Simulation summary

At the PBEsol+DMFT level, CoCu4In (F-43m) (+1.6% biaxial strain in the (001) plane) (remark: doubtful: the result may have an error that comes from the set-up or the analysis) shows a max. long-lived d moment (PM state) of 1.445 μB, a maximum instantaneous local moment of a d shell of 1.785 μB and a quasiparticle mass renormalization of 4.120. According to PBEsol+DMFT, ZrFeC2 (P4/nmm, No. 129) has a max. long-lived d moment (PM state) of 0.213 μB, a maximum instantaneous local moment of a d shell of 1.708 μB and a quasiparticle mass renormalization of 1.300. According to PBEsol+DMFT, Mn2Au3 (I4/mmm) (+2% biaxial strain in the (001) plane) has a max. long-lived d moment (PM state) of 3.856 μB and a maximum instantaneous local moment of a d shell of 3.946 μB. According to PBEsol+DMFT, HMnOI (Pmc21) (-1% biaxial strain in the (010) plane) has a max. long-lived d moment (PM state) of 4.881 μB and a maximum instantaneous local moment of a d shell of 4.893 μB. According to PBEsol+DMFT, Pt4CoRhCu8 (P2/m, No. 10) has a max. long-lived d moment (PM state) of 1.439 μB, a maximum instantaneous local moment of a d shell of 1.831 μB and a quasiparticle mass renormalization of 2.546. At the PBEsol+DMFT level, C12H12Br2Cl2CuN2 (P-1, No. 2) ((001) biaxial strain, ε = +1.5%) shows a max. long-lived d moment (PM state) of 0.207 μB and a maximum instantaneous local moment of a d shell of 0.492 μB. According to PBEsol+DMFT, VNi2Ge (I4/mmm, No. 139) has a max. long-lived d moment (PM state) of 0.726 μB, a maximum instantaneous local moment of a d shell of 1.984 μB and a quasiparticle mass renormalization of 1.613. According to PBEsol+DMFT, MnCo2Ni4Pt (Fmm2) has a max. long-lived d moment (PM state) of 3.638 μB and a maximum instantaneous local moment of a d shell of 3.781 μB. At the PBEsol+DMFT level, AlCoNi2C (P4/mmm, No. 123) shows a max. long-lived d moment (PM state) of 0.376 μB, a maximum instantaneous local moment of a d shell of 1.445 μB and a quasiparticle mass renormalization of 1.477. According to PBEsol+DMFT, Ba2Ni2Pd2Sb3 (I-4m2, No. 119) (remark: doubtful: differences from other cells or methods may come from unequal k-meshes, smearings or other settings) has a max. long-lived d moment (PM state) of 0.412 μB, a maximum instantaneous local moment of a d shell of 0.977 μB and a quasiparticle mass renormalization of 1.810. According to PBEsol+DMFT, LaMn2GeSi (I4mm, No. 107) has a max. long-lived d moment (PM state) of 2.129 μB and a maximum instantaneous local moment of a d shell of 2.747 μB. At the PBEsol+DMFT level, VSiSe (P4/nmm, No. 129) (constrained to the NbSiSe lattice) shows a max. long-lived d moment (PM state) of 0.289 μB, a maximum instantaneous local moment of a d shell of 1.866 μB and a quasiparticle mass renormalization of 1.324. At the PBEsol+DMFT level, pyrochlore Lu2V2O7 shows a max. long-lived d moment (PM state) of 0.985 μB and a maximum instantaneous local moment of a d shell of 1.523 μB. According to PBEsol+DMFT, Re3Fe2Co3 (Pm, No. 6) has a max. long-lived d moment (PM state) of 1.542 μB, a maximum instantaneous local moment of a d shell of 2.295 μB and a quasiparticle mass renormalization of 2.157. According to PBEsol+DMFT, Ta2FeSi2 (P4/mbm, No. 127) (at p = 8 GPa) has a max. long-lived d moment (PM state) of 0.100 μB, a maximum instantaneous local moment of a d shell of 1.675 μB and a quasiparticle mass renormalization of 1.097. According to PBEsol+DMFT, Bi2FeAlO6 (P4/mmm, No. 123) has a max. long-lived d moment (PM state) of 4.629 μB and a maximum instantaneous local moment of a d shell of 4.662 μB. According to PBEsol+DMFT, 1T-Nb2CS2 (P-3m1, No. 164) has a max. long-lived d moment (PM state) of 0.000 μB, a maximum instantaneous local moment of a d shell of 1.661 μB and a quasiparticle mass renormalization of 1.048. At the PBEsol+DMFT level, RhCo6Pd (P-6m2, No. 187) shows a max. long-lived d moment (PM state) of 0.990 μB, a maximum instantaneous local moment of a d shell of 1.697 μB and a quasiparticle mass renormalization of 2.436. According to PBEsol+DMFT, MnH2 (Pbcn, No. 60) (constrained to the MgH2 lattice) has a max. long-lived d moment (PM state) of 3.767 μB and a maximum instantaneous local moment of a d shell of 3.884 μB. According to PBEsol+DMFT, Hf2ZrNbS8 (P3m1, No. 156) has a max. long-lived d moment (PM state) of 0.262 μB, a maximum instantaneous local moment of a d shell of 1.690 μB and a quasiparticle mass renormalization of 1.191. According to PBEsol+DMFT, BaSrMnSbO6 (F-43m, No. 216) has a max. long-lived d moment (PM state) of 3.835 μB and a maximum instantaneous local moment of a d shell of 3.942 μB. At the PBEsol+DMFT level, Zr3NbTi2Ge4 (Amm2, No. 38) ((100) biaxial strain, ε = -1.6%) shows a max. long-lived d moment (PM state) of 0.303 μB, a maximum instantaneous local moment of a d shell of 1.744 μB and a quasiparticle mass renormalization of 1.157. According to PBEsol+DMFT, TaCo (Pnma, No. 62) has a max. long-lived d moment (PM state) of 0.101 μB, a maximum instantaneous local moment of a d shell of 1.439 μB and a quasiparticle mass renormalization of 1.151. According to PBEsol+DMFT, Fe5CoRh2 (I4/mmm, No. 139) has a max. long-lived d moment (PM state) of 2.485 μB and a maximum instantaneous local moment of a d shell of 2.733 μB.